Simulation summary

- the gas-phase dissociation MnEt(CO)5⁺ → Mn(CO)5 + C2H5⁺: ωB97M-V//ωB97X-D3(BJ) (remark: not checked against measurements; the double hybrid and the other functionals disagree) dissociation energy at 0 K 2.00 eV
- gas-phase dissociation Nb(iPr)F4⁻ → Nb(iPr)F3⁻ (rearranged) + F: ωB97M-V//ωB97X-D3(BJ) (remark: not checked against measurements; a ground state's spin is unsure) dissociation energy at 0 K 5.98 eV
- gas-phase dissociation S(OH)(OtBu)⁻ (rearranged) → S(OtBu)⁻ + OH: ωB97M-V//ωB97X-D3(BJ) (remark: not checked against measurements) dissociation energy at 0 K 2.74 eV
- the gas-phase dissociation S(OH)(OtBu)⁻ (rearranged) → S(OH) + OtBu⁻: ωB97M-V//ωB97X-D3(BJ) (remark: not checked against measurements) dissociation energy at 0 K 2.28 eV
- gas-phase dissociation MnCp(CO)(PF3)⁻ → MnCp(PF3)⁻ + CO: ωB97M-V//ωB97X-D3(BJ) (remark: not checked against measurements; spin-contaminated) dissociation energy at 0 K 1.64 eV
- gas-phase dissociation FeCpMe(CO)2⁺ → FeCp(CO)2⁺ + CH3: ωB97M-V//ωB97X-D3(BJ) (remark: not checked against measurements) dissociation energy at 0 K 1.41 eV